DFT results

We ran HSE06+D3 on kesterite ZnCu2SiTe4 and found that its volume is 25.5 Å³ per atom. We ran Boltzmann equation in r2SCAN on 2H-silver aluminate and found that its coherence fraction κC/(κP + κC) at 300 K from r2SCAN BTE calculations is 0.49 %, its ratio of largest to smallest principal lattice thermal conductivity at 300 K from the phonon Boltzmann equation at the r²SCAN level is 1.14, its κ_lat along the lowest-conductivity axis (T = 300 K, r²SCAN) is 39.3 W/mK, its r2SCAN BTE mode-averaged phonon linewidth normalized by frequency at 300 K is 0.85 % and its r2SCAN BTE lattice thermal conductivity at 300 K, averaged over x, y and z is 42.92 W/mK. We ran r²SCAN on Fe29Tb4Si5 (C2/m, No. 12) and found that its ρ is 7.76 g/cm^3, its decomposition energy (negative if stable) is 69 meV atom⁻¹ and its DOS at the Fermi level is 0.75 per eV per atom. We ran r²SCAN on Sr3Si2As4 (C2/c, No. 15) and found that its compression modulus is 46 GPa. We ran r²SCAN on the (110) facet of Rh4KSb12 (Im-3, No. 204) and found that its specific surface energy is 0.82 J/m^2. We ran r²SCAN on MgCuSe3 (C2/c, No. 15) and found that its magnetic moment is 0.00 μB per atom. When HgAg2GeSeS3 (Cm, No. 8) is calculated with ensemble Monte Carlo (on r2SCAN's valleys corrected by HSE06) (remark: with imaginary phonons left out), the electron v_avg from x = 0 to 50 nm under an applied field of 100 kV/cm is 3.26 10⁷ cm/s and the electron drift velocity at 100 kV/cm is 0.89 10⁷ cm/s. We ran DD-r2SCANH with spin-orbit coupling on SnMg2SiAs4 (I-4, No. 82) and found that its calculated electronic band gap is 1.98 eV.